Simulation summary

hexagonal LiSrAs (P6$_3$/mmc, No. 194) by AM05 (remark: doubtful) => electron effective mass 0.41 electron masses
LaYV2O8 (I-4m2) by AM05 => electron effective mass 1.13 electron masses
rhombohedral ZnAlPTe (R3m, No. 160) by DFT (PBEsol) => electron effective mass 0.34 electron masses
Zr2S3Se (Pm) by TASK => electron effective mass 0.66 electron masses
orthorhombic SrCa$_3$TeS$_3$ (Amm2, No. 38) by DFT (r2SCAN) (remark: doubtful) => electron effective mass 0.40 electron masses
ScIn2N3 (Immm) by DFT (r2SCAN) => electron effective mass 0.15 electron masses
trigonal InGaAlAs$_3$ (P3m1, No. 156) by DFT (r2SCAN) => electron effective mass 0.06 electron masses
tetragonal Ag$_2$CdSnTe$_4$ (I$\bar{4}$2m, No. 121) by hybrid DFT (HSE06) => electron effective mass 0.07 electron masses